[HSE06] zincblende InP, (N_P–V_In) defect complex, charge -2, spin 1/2, about Cs symmetry, nucleus: P with 4 In at 2.56 to 2.58 Å, 4.04 Å from the atom with the most spin (remark: the isotropic part lacks core polarization): eigenvalue of A(³¹P) closest to zero = 18.2 MHz, middle principal phosphorus-31 HFC value by magnitude = 18.9 MHz, ³¹P HFC A_zz (principal value of largest magnitude) = 62.1 MHz